First-principles data

Experimentally, YbOBr (P4/nmm) has a density of 7.504 g/cm³. ytterbium oxybromide (P4/nmm, #129) was studied in r²SCAN+rVV10, where its mass per unit volume equals 7.65 g/cm^3, its energy above the convex hull of competing phases equals 5 meV/atom and its E_coh equals 5.07 eV atom⁻¹. Ga₃RuNi₂Y₃ (P6̄2m, #189) was studied in DFT-r2SCAN, where its mass per unit volume equals 7.10 g/cm^3, its E_coh equals 4.64 eV atom⁻¹ and its total DOS at the Fermi energy equals 0.70 per eV per atom. Within DFT-r2SCAN, CaNaKSiO₄ (I4̄, #82) is found to have a mass per unit volume of 2.77 g/cm^3, an energy above the convex hull of competing phases of 30 meV/atom and an E_coh of 5.20 eV atom⁻¹. Mg2Nb4O7 (P4/mmm) was studied in DFT-PBE, where its mass per unit volume equals 5.81 g/cm^3, its energy above the convex hull of competing phases equals 124 meV/atom, its E_coh equals 6.33 eV atom⁻¹ and its total DOS at the Fermi energy equals 0.18 per eV per atom. Within DFT-r2SCAN, potassium lutetium sulfide (R3̄m, #166) is found to have a mass per unit volume of 4.68 g/cm^3, an energy above the convex hull of competing phases of -185 meV/atom and an E_coh of 4.91 eV atom⁻¹. Within DFT-r2SCAN, Y2Fe8Co9 (R-3m) is found to have a mass per unit volume of 7.67 g/cm^3, an energy above the convex hull of competing phases of 88 meV/atom, an E_coh of 4.75 eV atom⁻¹ and a total DOS at the Fermi energy of 0.65 per eV per atom. FeLiCs₂O₄ (I4̄, #82) was studied in r²SCAN+U, where its mass per unit volume equals 4.55 g/cm^3. Within DFT-r2SCAN, OsRe₂LuSi₂ (Amm2, #38) is found to have a mass per unit volume of 13.57 g/cm^3, an energy above the convex hull of competing phases of 46 meV/atom, an E_coh of 6.63 eV atom⁻¹ and a total DOS at the Fermi energy of 0.42 per eV per atom.